First-principles data

[HSE12s] RuCo2Ni2 (C2/m), (001) surface, 10.6 Å film (remark: doubtful: it includes the strain energy of another functional's geometry): E_surf = 1.52 J/m²
[PET-OMat-S (machine-learned potential)] Hf2ZrCoCu2Al3 (010) (Amm2), 22.3-Å-thick slab: E_surf = 1.85 J/m²
[LDA (VWN)] CrIr (101) (P4/mmm), 10.7-Å-thick slab (remark: doubtful: it includes the strain energy of another functional's geometry): E_surf = 2.97 J/m²
[HSE] Pd3Au4 (010) (Immm), 5.9-Å-thick slab (remark: doubtful: it includes the strain energy of another functional's geometry): E_surf = 1.33 J/m²
[MACE-MPA-0 (machine-learned potential)] Zn5SSe3Te (R3m), (11-20) surface, 8.0 Å film: E_surf = 0.25 J/m²
[DFT-LDA] Ti2Pt3Zn (100) (C2/m), 4.1-Å-thick slab (remark: doubtful: it includes the strain energy of another functional's geometry): E_surf = 2.43 J/m²
[GGA-PBEsol] Ru3Co (10-10) (P63/mmc), 13.7-Å-thick slab: E_surf = 3.29 J/m²
[GGA-PBEsol] MnFe3PtPd (110) (Pmm2), 4.3-Å-thick slab: E_surf = 2.29 J/m²